| formula | space group | case | measured | method | remark | result |
|---|---|---|---|---|---|---|
| Si9C | R3m | neutral Si-site vacancy (VSi) (site 3 of 9), in the carbon-rich limit, using a cell of 40 atoms | - | SevenNet-l3i5 (machine-learned potential) | - | energy of formation 2.1 eV |
| SnAlInGeO6 | R3 | - | - | LAK | - | effective mass of electrons 1.08 m_e |
| Na2Te | Fm-3m | - | formation enthalpy = -1.19 eV/atom (CaF2 type, 298 K) | rSCAN | doubtful: it includes the strain energy of another functional's geometry | enthalpy of formation -1.1 eV atom⁻¹ |
| FeNiSi2 | P21 | - | - | DFT-PBE | - | atomic volume 11 Å^3/atom |
| SnGeSi2O8 | P1 | - | - | DFT-HSE06 | doubtful: it includes the strain energy of another functional's geometry | GeSiO4–SnSiO4 mixing energy (C2 endmembers as reference) -6.557 meV per atom |
| InGaO3 | R32 | substitutional Pb impurity at the Ga site (PbGa), 1-in-8 replacement | - | PBE+D3(BJ) | doubtful: it includes the strain energy of another functional's geometry | substitution energy E_sub 3.0 eV |
| Fe2PtNi9 | Cmmm | - | - | SevenNet-0 (machine-learned potential) | - | incompressibility 215 GPa |
| SnCuO2 | P4mm | 2D form, 2-layer-thick film | - | PBE+D3(BJ) | - | mean distance to the closest neighbouring atom 2.027 angstrom; out-of-plane distance between the outermost atoms 5.871 angstrom; average spacing between adjacent layers 4.324 angstrom |
| HfZrTi2O8 | C222 | - | - | DFT (LDA) | - | density 5.505 g/cc; mean distance to the closest neighbouring atom 1.964 angstrom; a 5.453 angstrom; length of lattice vector b 10.01 angstrom; cell parameter along the c axis 5.453 angstrom; average distance d_avg from Zr to the 6 nearest atoms 2.059 angstrom |
| bismuth telluride | R-3m | 2D form, 3-layer-thick film | Bi2Te3 (R-3m): ionisation energy = 5.3 eV (photoemission threshold) | DFT-HSE06 | - | ionisation energy 5.1 eV |
| fcc lead(001) slab | - | thickness t = 9.8 Å | - | DFT-PBEsol | - | mean distance to the closest neighbouring atom 3.364 angstrom; separation of the film's two opposite outermost atomic planes 7.254 angstrom; minimum atomic pair distance r_min 3.364 angstrom |
| ferroelectric LiNbO3 | R3c | (11-20) surface, 10.3 Å film | - | DFT-PBE | - | ionisation energy 6.8 eV |
| LaPd2Sb2(100) slab | P4/nmm | thickness t = 4.7 Å | - | DFT-PBE | - | mean density of states in a window of roughly ±0.2 eV centred on EF 0.591 states/eV per atom |
| La3Ag2Au2Sn4 | Imm2 | - | - | DFT-PBEsol | - | mean density of states in a window of roughly ±0.4 eV centred on EF 0.305 states/eV per atom; La3Ag4Sn4–La3Au4Sn4 mixing energy (C2/m endmembers as reference) -3.747 meV per atom |
| rutile vanadium dioxide(100) slab | P42/mnm | thickness t = 9.1 Å | - | DFT-PBEsol | doubtful: differences from other cells or methods may come from unequal k-meshes, smearings or other settings | largest atomic spin magnetic moment 0.973 μ_B |
| Si5GeN8 | Cc | substitutional Ga impurity at the Si site (GaSi) (site 2 of 5), 1-in-10 replacement | - | DFT-r2SCAN | - | a 7.857 angstrom; length of lattice vector b 13.73 angstrom; cell parameter along the c axis 5.699 angstrom; mean dopant–neighbour distance over the 4 closest atoms 1.876 angstrom; ΔV/V (per-atom volumes) 2.359 % |